{"compound": "Sc3TiIr4", "space_group": "#123", "system": "neutral V(Ir) center (next to 6 Ir, 4 Sc and 4 Ti), 32-atom simulation cell", "method": "r2SCAN meta-GGA", "avg. 1NN radial relaxation around the defect (+ outward, − inward) [Å]": -0.041, "maximum displacement of a host atom from its unrelaxed position [Å]": 0.083}